Simulation summary

Q: What does SevenNet-0 (machine-learned potential) give for ordered Al0.5In0.25Ga0.25P0.75Sb0.25 (space group #38)?
A: The longitudinal speed of sound in a polycrystal is 4.979 km/s, the transverse speed of sound in a polycrystal is 2.535 km/s and the elastic Debye temperature is 293.0 K.

Q: What does SevenNet-l3i5 (machine-learned potential) give for CaPtSi (space group #198)?
A: The longitudinal speed of sound in a polycrystal is 3.684 km/s, the transverse speed of sound in a polycrystal is 1.128 km/s and the elastic Debye temperature is 137.1 K.

Q: What does GGA-PBEsol give for BaRa3F8 (space group Pm-3m)?
A: The longitudinal speed of sound in a polycrystal is 3.703 km/s, the transverse speed of sound in a polycrystal is 1.901 km/s and the elastic Debye temperature is 231.0 K.

Q: What does HSE06 hybrid DFT give for Al2InAs3 (space group #36)?
A: The longitudinal speed of sound in a polycrystal is 5.216 km/s, the transverse speed of sound in a polycrystal is 2.936 km/s and the elastic Debye temperature is 334.5 K.

Task: estimate the GGA-PBEsol result for La4Zn4Si3Ge (space group C2).
Answer: longitudinal speed of sound in a polycrystal 5.067 km/s, transverse speed of sound in a polycrystal 3.063 km/s and elastic Debye temperature 361.2 K

Task: estimate the SevenNet-0 (machine-learned potential) result for TiRuRhIn (space group #216).
Answer: longitudinal speed of sound in a polycrystal 4.639 km/s, transverse speed of sound in a polycrystal 1.293 km/s and elastic Debye temperature 175.0 K